Calculated properties

According to r2SCAN, Nd2RhGe3 (space group Pmm2) has a heat of formation of -0.88 eV atom⁻¹. At the r2SCAN level, Lu2Ni3Si (space group P6_3/mmc) shows a V/N of 14.6 Å³/atom.